Calculated properties

When GaAl2Se3 (#15) is calculated with G0W0@r²SCAN (with r²SCAN's spin-orbit coupling added), the theoretical E_g^dir (G0W0+SOC) is 2.61 eV and the theoretical energy difference between the lowest direct and fundamental quasiparticle gaps (G₀W₀ including spin–orbit coupling) is 0.12 eV.

When Sr13Bi6O4 (#8) is calculated with G0W0@r²SCAN (with r²SCAN's spin-orbit coupling added), the theoretical E_g^dir (G0W0+SOC) is 1.29 eV and the theoretical energy difference between the lowest direct and fundamental quasiparticle gaps (G₀W₀ including spin–orbit coupling) is 0.06 eV.

When NaAlGe2P4 (#82) is calculated with G0W0@r²SCAN (with r²SCAN's spin-orbit coupling added), the theoretical E_g^dir (G0W0+SOC) is 1.72 eV and the theoretical energy difference between the lowest direct and fundamental quasiparticle gaps (G₀W₀ including spin–orbit coupling) is 0.05 eV.

We ran G0W0@r²SCAN (with r²SCAN's spin-orbit coupling added) on BaY2Hf4Se12 (#12) and found that its theoretical E_g^dir (G0W0+SOC) is 2.86 eV and its theoretical energy difference between the lowest direct and fundamental quasiparticle gaps (G₀W₀ including spin–orbit coupling) is 0.71 eV.

We ran G0W0@r²SCAN (with r²SCAN's spin-orbit coupling added) on Ba2PbTiO6 (R-3m) and found that its theoretical E_g^dir (G0W0+SOC) is 2.39 eV and its theoretical energy difference between the lowest direct and fundamental quasiparticle gaps (G₀W₀ including spin–orbit coupling) is 0.00 eV.

We ran G0W0@r²SCAN (with r²SCAN's spin-orbit coupling added) on RbSbO2 (#15) and found that its theoretical E_g^dir (G0W0+SOC) is 4.16 eV and its theoretical energy difference between the lowest direct and fundamental quasiparticle gaps (G₀W₀ including spin–orbit coupling) is 0.00 eV.

When Ta2Mo2O11 (#166) is calculated with G0W0@r²SCAN (with r²SCAN's spin-orbit coupling added), the theoretical E_g^dir (G0W0+SOC) is 4.45 eV and the theoretical energy difference between the lowest direct and fundamental quasiparticle gaps (G₀W₀ including spin–orbit coupling) is 0.02 eV.

When K7LiPb8O12 (#146) is calculated with G0W0@r²SCAN (with r²SCAN's spin-orbit coupling added), the theoretical E_g^dir (G0W0+SOC) is 2.56 eV and the theoretical energy difference between the lowest direct and fundamental quasiparticle gaps (G₀W₀ including spin–orbit coupling) is 0.02 eV.